Calculated properties

DFT (r2SCAN) run on VCoNi2 [I4/mmm] finished: volume = 11.0 Å³ per atom
DFT (r2SCAN) run on SrAgSF [No. 129], (103) face finished: surface energy = 0.69 J/m²
Our DFT code (PBE) run on Os₃Au/Ru(0001) (ε = −1%, T = 150 °C, p = 100 Pa) (remark: counted from water less hydrogen) finished: energy of adsorbed O = -0.21 eV
r²SCAN-D4 run on Be-ZIF with F at the 2-position and H at the 4- and 5-positions of the linker finished: stiffness under even strain = 10.2 GPa, density = 0.986 g/cm³
DFT (r2SCAN) run on GaAlS₃ [No. 9] finished: magnetic moment = 0.00 μB per atom
VASP (PBE) run on H/Si(111) at −1% strain finished: grafting energy = 0.000 eV per site, ionisation potential = 4.54 eV, electron affinity = 4.06 eV
DD-r²SCANH run on AlSiS₃ [No. 148] finished: computed band gap = 3.94 eV
DFT (r2SCAN) run on HfZnPN [No. 166] finished: magnetic moment = 0.00 μB per atom
RPBE run on Nd₂NiSb₂ [No. 115], (001) face finished: adsorption energy of H by RPBE = 0.72 eV, adsorption energy of CH3 by RPBE = 1.42 eV, adsorption energy of H less that of CH3 by RPBE = -0.70 eV
DFT (r2SCAN) run on copper monoselenide [No. 164] finished: formation energy = -0.13 eV per atom; vs experiment: CuSe (P63/mmc): formation enthalpy -39.5 kJ/mol (298 K)
DFT (r2SCAN) run on LaAlSi₂ [No. 164] finished: magnetic moment = 0.00 μB per atom
r²SCAN+rVV10 run on Cs₃ScAs₂ [No. 72], (110) face finished: surface energy = 0.30 J/m²